First-principles data

| compound | system | functional | remark | shortest bond from adsorbate H to surface Al [Å] | Al-C bond length within the adsorbate [Å] | C-H bond length within the adsorbate [Å] | Al-H bond length within the adsorbate [Å] |
|---|---|---|---|---|---|---|---|
| AlH(CH3)* on Al-terminated θ-CuAl2(001) with 6.8 I* per nm² already present | slab cell with a surface area of 1.46 nm² | rev-vdW-DF2 | the surface itself rearranges | 1.75 | 1.96 | 1.10 | 1.67 |